Calculated properties

r2SCAN+U and HSE06 gives Ni2(O3)(SO4) (Pmn21) a static relative permittivity of 8.
r2SCAN+U and HSE06 predicts that La2MnTiO6 (lanthanum manganese titanium oxide) (P21/c, no. 14) has a static relative permittivity of 35.
r²SCAN predicts that ErBi2O4Cl (P4/mmm) has a static relative permittivity of 23.
r2SCAN+U and HSE06 gives Sr3Fe2O5Cl2 (I4/mmm, no. 139) a static relative permittivity of 18.
r²SCAN predicts that Ge(SO4)2 (R3, no. 146) has a static relative permittivity of 7.
r²SCAN gives Sr2InSbO6 (P21/c, no. 14) a static relative permittivity of 15. In experiments on Sr2InSbO6 (cubic), the static permittivity is 11 (at 1 MHz).
r²SCAN predicts that the Ta-Mn-Co-Al compound TaMnCoAl (F-43m, no. 216) has a static relative permittivity of 54.
r2SCAN and r2SCAN+rVV10 gives BaAgAuGeS4 (C2, no. 5) a static relative permittivity of 12.
PBEsol+U predicts that SnTa3(PO4)6 (R3, no. 146) has a static relative permittivity of 11.
r2SCAN and HSE06 gives KFeS2 (potassium iron sulfide) (C2/c, no. 15) a static relative permittivity of 8.
r²SCAN gives Sr3YRhO6 (R-3c) a static relative permittivity of 13.
r2SCAN and HSE06 predicts that GdMoO4F (P21/c, no. 14) has a static relative permittivity of 10.